Be(0001)/Nb-ended NbB$_{2}$(0001)
functional: r²SCAN+rVV10
work of separation (WoS): 4.66 J m⁻²
interfacial work of adhesion (bounded above by 2γ of the metal): 3.99 J m⁻²
wetting angle: 0 degrees
interfacial distance: 1.95 Å

crystalline PtV gate electrode on a-HfSiO$_{4}$, interfacial oxygen 4.5 nm⁻²
functional: r²SCAN with HSE06 band edges
remark: a learned potential made the glass; doubtful
E$_{F}$ − E$_{v}$ at the interface: 3.673 eV

amorphous SiO$_{2}$/largely crystalline HfO$_{2}$ with a layer of Dy-Ce oxide containing 75% Dy and 25% Ce
functional: r²SCAN
remark: a learned potential made the glass
Vth change: -0.515 V
additional thickness: 2.622 Å
energy per cation relative to the crystalline oxide: 0.110 eV

ZrRh$_{3}$(111)/BaGeO$_{3}$(001) interface
functional: r²SCAN+rVV10
remark: this method failed a lab check: work of separation
work of interfacial separation: 1.41 J m⁻²

largely disordered CrHf gate electrode on a-HfSiO$_{4}$, interfacial oxygen 4.5 nm⁻²
functional: r²SCAN with HSE06 band edges
remark: a learned potential made the glass; doubtful
E$_{F}$ − E$_{v}$ at the interface: 4.642 eV

TaSi$_{2}$(0001)/Cr(111) interface
functional: r²SCAN+rVV10
work of interfacial separation: 4.04 J m⁻²
shortest film–substrate distance: 2.36 Å
contact potential across the interface: 0.60 eV

hexagonal CdSe(11$\bar{2}$0) on Ca$_{3}$SnO(110)
functional: r²SCAN+rVV10 with HSE06 band edges
valence band offset of the film with respect to the substrate: -1.95 eV
conduction band offset of the film with respect to the substrate: -0.73 eV

I4/mmm Ca4Sb2O(001) on Fm-3m Rb2SnCl6(100)
functional: r²SCAN+rVV10
work of interfacial separation: 0.19 J m⁻²
shortest film–substrate distance: 2.86 Å
dipole-induced potential shift at the interface: 0.86 eV

Zn(0001)/diamond-structured C(001)
functional: r²SCAN+rVV10 with HSE06 band edges
E$_{c}$ − E$_{F}$ at the interface: 4.44 eV

ML MoSSe (Se side down) contacted by Y(10$\bar{1}$0)
functional: r²SCAN+rVV10
unrelaxed interfacial cleavage energy: 1.691 J m⁻²
interlayer distance: 2.136 Å
contact work function: 3.497 eV
change in vacuum level upon adsorption of the 2D material: 1.528 eV

CuZn(110)/Pt-ended PtCoO$_{2}$(0001)
functional: r²SCAN+rVV10
interfacial distance: 2.12 Å

a-Sc$_{0.6}$Mg$_{0.4}$O$_{1.11}$N$_{0.12}$ on 4H-SiC
functional: dielectric-dependent PBE0
remark: a learned potential made the glass
computed insulator band gap: 4.980 eV

Pnnm CuSe2(010) on Fm-3m YN(100)
functional: r²SCAN+rVV10
remark: this method failed a lab check: work of separation
work of interfacial separation: 0.66 J m⁻²

Zr(10$\bar{1}$1)/YPO$_{4}$(110) interface
functional: r²SCAN+rVV10
remark: this method failed a lab check: work of separation
work of interfacial separation: 1.48 J m⁻²

LaRh(001)/AlN(10$\bar{1}$0) interface
functional: r²SCAN+rVV10
shortest film–substrate distance: 2.14 Å
dipole-induced potential shift at the interface: -1.17 eV

a-Hf$_{0.8}$Ge$_{0.2}$O$_{2}$ on Si$_{3}$Ge
functional: r²SCAN with hybrid band edges
remark: a learned potential made the glass; this method failed its lab check
CBO (insulator minus the semiconductor): 1.816 eV
VBO (barrier for holes from the semiconductor into the insulator): 3.338 eV

P-4m2 Si3Ge(112) [diamond structure (110)] on I-42d MgGeP2(110)
functional: HSE
remark: not checked against measurements
valence band offset of the film with respect to the substrate: 1.01 eV
conduction band offset of the film with respect to the substrate: -0.24 eV

NiGe on ZnTe(001)
functional: r²SCAN with HSE06 band edges
remark: this method failed a lab check: a barrier's change between two contacts on one III–V crystal; this method failed a lab check: a barrier's change between two nitrides or other such compounds on Si or Ge
E$_{c}$ − E$_{F}$ at the interface: 1.12 eV
E$_{F}$ − E$_{v}$ at the interface: 0.84 eV

SnO$_{2}$(100)/CaCN$_{2}$(01$\bar{1}$2) interface
functional: r²SCAN+rVV10
work of interfacial separation: 0.83 J m⁻²
shortest film–substrate distance: 2.16 Å
dipole-induced potential shift at the interface: 1.63 eV

TiAl(101)/YOF(0001)
functional: r²SCAN+rVV10
interfacial distance: 1.53 Å

PdSi(111)/trigonal La$_{2}$O$_{3}$(0001) Schottky contact
functional: r²SCAN+rVV10 with HSE06 band edges
remark: this method failed a lab check: a barrier's change between two metals on one substrate
E$_{c}$ − E$_{F}$ at the interface: 1.74 eV
E$_{F}$ − E$_{v}$ at the interface: 3.53 eV

Pmc21 AlGaN2(100) [wurtzite (11-20)] on R-3c Ga2O3(01-12)
functional: r²SCAN+rVV10 with HSE06 band edges
valence band offset of the film with respect to the substrate: 1.35 eV
conduction band offset of the film with respect to the substrate: 1.11 eV

NiAl(110)/HfSi(111)
functional: r²SCAN+rVV10
work of separation (WoS): 2.87 J m⁻²
interfacial work of adhesion (bounded above by 2γ of the metal): 2.87 J m⁻²
wetting angle: 64 degrees
interfacial distance: 1.32 Å

crystalline Ti$_{3}$Rh gate electrode on a-HfO$_{2}$, interfacial oxygen 4.5 nm⁻²
functional: r²SCAN
remark: a learned potential made the glass
work function Φ of the detached electrode: 4.250 eV
work of separation with slabs frozen at the interface geometry: 4.411 J m⁻²

crystalline Zr$_{3}$MoC$_{4}$ gate electrode on a-HfSiO$_{4}$
functional: r²SCAN
remark: a learned potential made the glass; this method failed its lab check
effective work function (EWF): 4.199 eV

tin replacing silicon at the interface between CoSi$_{2}$(110) and Si(110), 0.8 x 10^14 cm^-2
functional: r²SCAN
remark: an idealized interface; this method failed its lab check
change in n-type Schottky barrier height (doped − undoped): -0.02 eV

PtSTe on MoSTe
functional: HSE06 with r²SCAN's spin-orbit shift
computed E$_{g}$(bottom layer): 1.490 eV
computed E$_{g}$(top layer): 1.230 eV

CdF$_{2}$(110)/SrBi$_{2}$Ta$_{2}$O$_{9}$(100) interface
functional: r²SCAN+rVV10
shortest film–substrate distance: 2.24 Å

BaTi$_{0.5}$Zr$_{0.5}$O$_{3}$/LaLu$_{0.25}$Sc$_{0.75}$O$_{3}$ heterostructure (substrate: BaSnO$_{3}$(001))
functional: a dielectric-dependent hybrid + spin-orbit coupling
remark: this method failed a lab check: barrier for electrons
conduction band offset of the second layer with respect to the first layer: 2.129 eV

K$_{2}$SiF$_{6}$(110) on GdGaO$_{3}$(001)
functional: r²SCAN+rVV10 with HSE06 band edges
remark: 4f levels left out
valence band offset of the film with respect to the substrate: -3.34 eV
conduction band offset of the film with respect to the substrate: 1.04 eV

cubic LaAlO$_{3}$(110) on Sr$_{3}$BiN(110)
functional: r²SCAN+rVV10 with HSE06 band edges
valence band offset of the film with respect to the substrate: -4.13 eV
conduction band offset of the film with respect to the substrate: 0.02 eV

La$_{2}$Ni$_{3}$–H-terminated diamond(001) interface
functional: r²SCAN
specific interfacial energy: 1.10 J m⁻²